Simulation summary

crystal & symmetry & case & theory & remark & result \\
\hline
O⁺ fragment ion production via e⁻ + WOCl$_4$(OH$_2$) → WCl$_4$(OH$_2$) + O⁺ + 2e⁻ in the gas phase & - & - & CCSD(T)//ωB97X-D3(BJ) & not checked against measurements; some of this molecule's thresholds have a large triples correction & thermochemical threshold at 0 K 19.61 eV \\
pristine (110) face of RuAl & - & ordered monolayer of the thiol C12H26S (R-SH → RS* + ½ H2, R = dodecyl), 3.99 molecules per square nanometre, with 1 in the computational cell & BEEF-vdW on rev-vdW-DF2 geometries & this kind of calculation missed its lab check; r2SCAN+rVV10's magnetism here may be an artefact; such changes were mostly too negative & work function shift ΔΦ on coating -1.12 eV \\
the aqueous cleavage of the Si-O bond of Si(OSiH3)2(OH)-OH (a cluster model of SiO2) by water (helped by H3PO4) & - & 3 further explicit waters, etchant at 1 mol/L, associative path & PBE0-D3(BJ)/SMD//B3LYP-D4 & this method missed its lab check; the change with temperature is unreliable & decadic logarithm of the Eyring–Polanyi rate per bond in s⁻¹ at 80 °C with etchant at 1 mol dm⁻³ -0.3; decadic logarithm of the Eyring–Polanyi rate per bond in s⁻¹ at 160 °C with etchant at 1 mol dm⁻³ 0.1 \\
amorphous HfO$_2$ surface at a coverage of 6.7 OH per nm² & - & C atom (in a molecule with no bond to the surface; bonded to H and 2 C; one of 2 alike) of intact adsorbed thiophene, adsorbed at an areal density of 0.84/nm² & HSE06 ΔSCF on r2SCAN+rVV10 geometries & not checked against measurements; one small patch, and a learned potential made the glass & core-level C 1s binding-energy shift (relative to C bonded to H and 2 C in gaseous thiophene) -0.97 eV \\
amorphous multicomponent oxide with In, Ga and Zn cations in a mole ratio of 4:1:1 & - & O atom (neighbours Ga at 1.83 Å (which has 4 O), In at 2.06 Å (5 O), In at 2.11 Å (5 O); 2.66 Å from the defect) at an O vacancy (charge +2; the missing O was bonded to 2 In and 1 Ga; nearest metals In at 2.3 Å, Ga at 2.6 Å, In at 2.8 Å, Zn at 3.0 Å and In at 3.8 Å), 1 eV broadening, energies calibrated against the measured ZnO peak & r2SCAN with a full core hole & not checked against measurements; a learned potential made the glass & oxygen K-edge photoabsorption cross section at peak 1 of 3 1.00 Mb; maximum cross-section σ$_{max}$ of O K-edge absorption peak 2 of 3 0.74 Mb; O K-edge XANES peak cross-section (peak 3 of 3) 0.87 Mb \\
bare Ru(0001) & - & one impact of a neutral 75 eV Ar atom, incident along the normal, aimed at a point 0.1 Å from the highest Ru atom, on a line that passes 0.10 Å from Ru at the top and 1.48 Å from Ru 2.0 Å below the top, slab at 0 K, at the moment of the greatest force on the projectile & PBEsol on r2SCAN geometries & not checked against measurements; one trajectory, not a mean & potential energy change ΔE$_{pot}$ from the resting slab and far-off projectile 54.17 eV \\
clean silver (111) surface & - & ordered monolayer of the sulfonic acid C10H5F17O3S (R-SO3H → RSO3* + ½ H2, R = 1H,1H,2H,2H-perfluorodecyl), 2.78 molecules per square nanometre, with 1 in the computational cell & rev-vdW-DF2 & this kind of calculation missed its lab check; such changes were mostly too negative & work function shift ΔΦ on coating 0.92 eV \\
amorphous SiO2 with 1.4 free OH per nm² & - & top Si atom (originally bonded to 4 O) carrying 2 dmae (the surface has 2 H on its O atoms; dmae = 2-dimethylaminoethoxide), 1.45 nm² cell & r2SCAN+rVV10 & a state may be metastable; another Si also takes a fifth neighbour, which the equation doesn't show; one patch of a glass that a learned potential made; the site is in a strained three-membered ring; the surface is metastable, as it has a lower form & QTAIM charge of the Si atom 3.34 e; net Bader charge of all ligands -1.56 e; outward shift of the Si atom -0.04 Å; shortest silicon–surface bond length 1.61 Å; remaining surface coordination of the Si atom, ligands excluded 2 \\
4H-CSi & P6$_3$mc, no. 186 & hydrogen–phosphorus defect pair ($\mathrm{H_{i}}$–$\mathrm{P_{C}}$), C k-site, spin moment 1 μB at q = +1, 0 μB at q = 0, not the ground-state structure at q = +1 but a metastable one & HSE06 hybrid DFT & one charge is never the lowest (negative U); such values missed their lab check & FWHM at 0 K of the luminescence from electron capture by a centre of charge +1 0.60 eV \\
CuCl$_2$ surface with (001) orientation & - & reaction Cu* + 2 Cl* + 2 CNCH3(g) → Cu vacancy + CuCl2(CNCH3)2(g) at a top Cu atom (originally bonded to 4 Cl), 1.67 nm^2 surface supercell & rev-vdW-DF2//r2SCAN+rVV10 & not checked against measurements; a lower magnetic state may exist; its electronic state is in doubt & energy of the overall reaction per atom removed 0.86 eV \\
O-site vacancy in 1:3 In:Zn amorphous oxide (cation atomic ratio) & - & 153-atom model no. 5 & DD-PBE0 + transition-state theory with r2SCAN prefactors & a learned potential made the glass; not checked against measurements & base-10 logarithm of the diffusivity prefactor D$_0$ in cm²/s in the +2 charge state, 100–400 °C -0.5 \\
short-circuited Mo(110)/Pca2_1-Hf$_{0.5}$Zr$_{0.5}$O$_2$(001)/Mo(110) heterostructure & - & 8 cation planes thick, ordered alloy, bcc Mo strained to fit the film, abrupt single-domain model, polarization relative to cubic fluorite, Al replacing the metal in the top electrode's first plane, P pointing toward the top interface & TASK on r2SCAN+rVV10 geometries & not checked against measurements & E$_z$ in the film (+z along the out-of-plane polarization) -5.9 MV/cm \\